DFT results

Crystal  Case  Theory  Remark  C_Q(¹⁷O) [MHz]
InGaZnO₄ in the amorphous phase  O atom (bonded to 3 In and 1 Ga; 3.45 Å from the defect) at an O vacancy holding one H (charge -1; as H on metal; the missing O was bonded to 1 In, 1 Ga and 1 Zn; nearest metals In at 1.9 Å, Ga at 2.1 Å, Zn at 2.1 Å, Ga at 2.8 Å and Ga at 3.2 Å)  LAK on r²SCAN geometries  such values missed their lab check; a learned potential made the glass; it may ionize in a larger cell; metals trap two of the electrons, and in HSE06 such forms are almost never as stable as charge +1  1.85
amorphous oxide with a metal composition of In:Ga:Zn = 2:2:1  O atom (bonded to 1 In, 1 Ga and 2 Zn; 3.29 Å from the defect) at interstitial H (charge -1; as a hydroxyl; nearest metals Zn at 2.5 Å, Ga at 2.5 Å, In at 2.8 Å, Zn at 2.8 Å and In at 3.0 Å)  HSE06 on r²SCAN geometries  such values missed their lab check; a learned potential made the glass; metals trap two of the electrons, and in HSE06 such forms are almost never as stable as charge +1  -3.40